Simulation summary

According to r2SCAN+U, Mn₄NCl₅ [P31m, trigonal] has a largest atomic moment of 3.97 μB, a magnetisation of 0.00 T and a lead of parallel spins over the best other order of -96 meV per magnetic atom. At the r2SCAN level, BiSnMn₂Ba [P4/nmm, tetragonal] shows a density of 6.73 g/cm³, a cohesive energy of 3.26 eV/atom and a states at Fermi level of 0.20 per eV per atom. At the HSE06 level, Sn₂SrBa₃O₈ [Amm2, orthorhombic] shows a theoretical band gap of 4.4 eV. At the r2SCAN level, Ta₃UC₂N₂ [P3̄m1, trigonal] shows an energy of formation of -1.0 eV/atom. At the r2SCAN level, Mn₄HfP₂ [P4₂/mnm, tetragonal] shows a density of 8.48 g/cm³, an energy above competing phases of 50 meV/atom, a cohesive energy of 4.36 eV/atom and a states at Fermi level of 0.73 per eV per atom. At the HSE06 level, Al₂HgS₄ [I4̄, tetragonal] shows a theoretical band gap of 3.1 eV. At the r2SCAN level, K5Ni2Sn7As6 [P3m1] shows an energy of formation of -0.4 eV/atom. According to r2SCAN+rVV10, CsC8P [Pnma] has an energy of formation of 0.0 eV/atom. At the DD-r2SCANH with spin-orbit coupling level, Sn₂SF₂ [Imm2, orthorhombic] shows a theoretical band gap of 1.8 eV. At the PBE level, ilmenite-type MgGeO₃ shows a net moment of 0.0 μB/atom. At the r2SCAN level, Pt₂FeMn [I4/mmm, tetragonal] shows a density of 14.54 g/cm³, a cohesive energy of 5.34 eV/atom and a states at Fermi level of 0.379 per eV per atom. According to PBEsol+U+V, delafossite CuRhO2 [R-3m] (element: Cu) has a d share of the valence-band top by PBEsol+U+V of 75 %. According to r2SCAN+U, MnSiF₆ [R3̄, rhombohedral] has an energy of formation of -3.3 eV/atom. According to r2SCAN+rVV10, AlZnSbTe [Pmn2₁, orthorhombic] has a volume of 29 Å³/atom. At the r2SCAN level, ScLi₄SbO₆ [C2, monoclinic] shows a theoretical least direct gap of 4.65 eV. According to PBE, NiBeB2 [Amm2] has a density of 4.77 g/cm³, an energy above competing phases of 207 meV/atom, a cohesive energy of 5.27 eV/atom and a states at Fermi level of 0.20 per eV per atom. According to PBE, NbTmHo₂O₇ [Cm, monoclinic] (remark: 4f moments left out) has a net moment of 0.0 μB/atom. At the r2SCAN level, Ir₄Ba₇ [I4̄3m, cubic] shows an energy of formation of 0.1 eV/atom. According to r2SCAN, Fe₂Co₂Sr₂Ba₂O₉ [P4/mmm, tetragonal] has a largest atomic moment of 3.54 μB and a magnetisation of 0.00 T. At the HSE06 level, TiB₄O₈ [I4̄2m, tetragonal] shows a volume of 15 Å³/atom. At the r2SCAN level, AlTi₂Hf [Cmcm, orthorhombic] shows a net moment of 0.0 μB/atom. According to r2SCAN, Ga₂Mn₆MgGe₄ [P6/mmm, hexagonal] has a largest atomic moment of 3.25 μB, a magnetisation of 0.00 T, a size of the spin polarisation at Fermi level of 0.0 % and a lead of parallel spins over the best other order of -17 meV per magnetic atom. According to r2SCAN, LaLuIrO6 [P312] has a volume of 14 Å³/atom. According to r2SCAN, RuSe2 [Pnnm] has a net moment of 0.0 μB/atom.